| Formula | Space group | System | Method | Valence band maximum below the vacuum level [eV] |
|---|---|---|---|---|
| InAl2Sb3 | Cmc21 | (110) surface | r²SCAN+rVV10 | 5.02 |
| W4Zr3N12 | P4/nbm | (111) surface plane | r2SCAN meta-GGA | 4.80 |
| W15O50P2 | R-3 | (0001) surface plane | r2SCAN meta-GGA | 9.58 |
| sillenite-type TiBi12O20 | - | (310) surface plane | r2SCAN meta-GGA | 5.26 |
| iron silicon sulfide | P-42m | (100) surface plane | r2SCAN meta-GGA | 5.64 |
| Ga2TeSe2 | Imm2 | (130) surface plane | r²SCAN+rVV10 | 5.81 |
| Au3Ag3Ge4Si6P12 | R3m | (11-20) surface plane | r2SCAN meta-GGA | 5.05 |
| ZnAl2SnSb4 | I-42m | (102) surface | r2SCAN meta-GGA | 4.90 |